Calculated properties

Sc$_{6}$Ge$_{2}$SiTe$_{3}$ in C2/m
functional: r2SCAN
nearest neighbours (Sc–Si): 2.72 Å
nearest neighbours (Sc–Ge): 2.73 Å
nearest neighbours (Sc–Te): 2.99 Å